First-principles data

PBEsol gives Zn₃BeSe₄ (space group R3m) a formation energy per atom of -0.67 eV atom⁻¹.